DFT results

According to mBJ, LuAlO3 (R32, rhombohedral) (in the unit cell of GaAlO3) has a calculated smallest direct gap of 6.662 eV. At the SCAN+rVV10 level, K4SiGeSb4 (I222, orthorhombic) shows an energy of formation of -0.34 eV/atom. At the GGA-PBEsol level, BaAgInGa2 (Imm2, orthorhombic) shows a volume of 23.8 Å³/atom. According to GGA-PBEsol, Si5C (Imm2, orthorhombic) (at p = 4.5 GPa) has a volume of 15.6 Å³/atom.